Computed values

Crystal & Symmetry & Case & Method & Result \\
\hline
S1 Se2 & C2 & p-type transport & r2SCAN with spin–orbit coupling & highest power factor over relaxation time (300 K) 26 ×10¹⁰ W/(m K² s); highest power factor over relaxation time (600 K) 53 ×10¹⁰ W/(m K² s); highest power factor over relaxation time (900 K) 75 ×10¹⁰ W/(m K² s) \\
Ga4 Mg1 O7 & C2/c & at 600 K & r2SCAN & frequency below which heat is carried (50%) 68 cm-1; frequency below which heat is carried (90%) 234 cm-1 \\